First-principles data

formula	symmetry	method	remark	highest-frequency Γ mode without LO–TO splitting [1/cm]
ordered LaAgAl0.5In0.5Ga2	Pmm2	HSE06	without LO-TO splitting	262